DFT results

ThAgSn (space group P6<sub>3</sub>/mmc, No. 194) by r2SCAN meta-GGA -> V<sub>zz</sub>(Sn) -3.71 ×10²¹ V/m², EFG asymmetry parameter η at the Sn site 0.00
Pd<sub>14</sub>CuGe (space group Amm2, No. 38) by r2SCAN meta-GGA -> magnetization M 0.17 μB/atom